First-principles data

* PdPtNi2Ge2 in P4mm, Au substituting for Pd, 1 in 4: TM (remark: doubtful: it includes the strain energy of another functional's geometry) substitutional energy 1.51 eV
* TiRuNiAl in F-43m, no. 216, Mn_Ni defect, 1 out of 8: SevenNet-l3i5 (machine-learned potential) substitutional energy -0.34 eV
* KAgOsCl6 in P312, no. 149, I_Cl defect, 1 out of 18: PET-OMat-S (machine-learned potential) substitutional energy 0.86 eV
* Sc2In3GaN6 in P3m1, no. 156, Ge_In defect (site 1 of 3), 1 out of 9: HSE (remark: doubtful: it includes the strain energy of another functional's geometry) substitutional energy 1.53 eV
* Sc3Rh2In4 in P-6, no. 174, Cd_In defect (12-fold site), 1 out of 12: N12 substitutional energy 0.62 eV
* ZrFe3Ge2 in P63/mmc, no. 194, Ni_Fe defect (14-fold site), 1 out of 18: MACE-MPA-0 (machine-learned potential) substitutional energy 0.00 eV
* ZrMoN2 in R-3, Hf substituting for Zr (site 2 of 2), 1 in 12: GGA-PBEsol substitutional energy -0.03 eV
* LiBa5Nb4O15 in R-3m, no. 166, S_O defect (site 1 of 3), 1 out of 15: r²SCAN substitutional energy 3.70 eV
* LaAlGeO5 in C2/c, N substituting for O (3-fold site), 1 in 20: r²SCAN substitutional energy 5.47 eV
* Ti2AlC MAX phase in P63/mmc, V substituting for Al, 1 in 8: GGA-PBEsol substitutional energy 2.12 eV
* Y2BiO2 in I4/mmm, no. 139, C_O defect, 1 out of 10: GGA-PBEsol substitutional energy 8.87 eV
* Zr3NbTe8 in R-3m, no. 166, Ta_Nb defect, 1 out of 4: rVV10 substitutional energy 0.27 eV
* Cu2Al2S3Te in C2, no. 5, Sb_Te defect, 1 out of 4: PET-OMat-S (machine-learned potential) substitutional energy 1.32 eV
* RuIn2 in P4/mmm, Ag substituting for In, 1 in 16: HSE substitutional energy 0.92 eV
* Al3P2As in Cmc21, no. 36, Cd_Al defect (site 2 of 3), 1 out of 36: HSE (remark: doubtful) substitutional energy 2.26 eV
* MoAl5 in R-3c, no. 167, In_Mo defect, 1 out of 8: HSE substitutional energy 4.18 eV
* layered perovskite Sr2RuO4 in I4/mmm, P substituting for O (next to 1 Ru), 1 in 20: r2SCAN+rVV10 substitutional energy 5.58 eV
* MgZn3S4 in Cm, no. 8, Hg_Zn defect (site 1 of 3), 1 out of 12: PET-OMat-S (machine-learned potential) substitutional energy 1.49 eV
* V3Mo3Si2 in R32, no. 155, Al_Si defect, 1 out of 8: r2SCAN+D3(BJ) substitutional energy 1.05 eV
* Ta4ZnGaC2 in P-6m2, no. 187, Ge_Ga defect, 1 out of 4: DFT-LDA (remark: doubtful: it includes the strain energy of another functional's geometry) substitutional energy 0.12 eV
* SnGe3Te4 in Pm, no. 6, Cu_Ge defect (site 2 of 3), 1 out of 12: r²SCAN (remark: doubtful: it includes the strain energy of another functional's geometry) substitutional energy 0.18 eV
* Mg2Cd4SeTe5 in Pmm2, no. 25, Li_Mg defect (site 2 of 2), 1 out of 4: GGA-PBEsol substitutional energy 1.00 eV
* Ge4Si5C3 in P3m1, Bi substituting for Ge (site 1 of 4), 1 in 12: r²SCAN substitutional energy 0.85 eV
* TaP in I41md, Sc substituting for Ta, 1 in 18: r2SCAN+SOC (remark: doubtful) substitutional energy 0.04 eV
* wolframite-type indium vanadate, Cu_In defect, 1 out of 4: GGA-PBEsol substitutional energy 3.89 eV
* SrCoGa5 in P4/mmm, Al substituting for Ga (12-fold site), 1 in 20: rev-vdW-DF2 (remark: doubtful: it includes the strain energy of another functional's geometry) substitutional energy 0.30 eV
* M-type gadolinium tantalate in C2/c, no. 15, Hf_Gd defect, 1 out of 4: GGA-PBEsol (remark: doubtful) substitutional energy 2.03 eV
* Li2CuO2 in C2/m, S substituting for O, 1 in 12: optPBE-vdW (remark: doubtful: it includes the strain energy of another functional's geometry) substitutional energy 2.55 eV
* WFeCo2 in P4/mmm, no. 123, Mo_W defect, 1 out of 8: MS-PBEl (remark: doubtful: it includes the strain energy of another functional's geometry) substitutional energy 0.21 eV
* TaPt2Se6 in P-3m1, Nb substituting for Ta, 1 in 4: PET-OMat-S (machine-learned potential) (remark: doubtful: it includes the strain energy of another functional's geometry) substitutional energy -0.14 eV
* purple plague (AuAl2) in Fm-3m, Li substituting for Al, 1 in 32: GGA-PBEsol (remark: doubtful) substitutional energy 0.21 eV
* AlB2-type vanadium diboride, Na_V defect, 1 out of 8: MACE-MPA-0 (machine-learned potential) substitutional energy 4.14 eV